First-principles data

| Crystal | Space group | Case | Method | Result |
|---|---|---|---|---|
| Al1 Na1 Sb2 Se2 Sr3 | P2/m | neutral vacant Se site | r²SCAN | total magnetic moment difference (cell with one vacancy minus perfect cell) 0.00 μ_B |
| FeGeSi30 | P1 | (011) surface, no spin | r²SCAN | surface energy per unit area 1.47 J m-2 |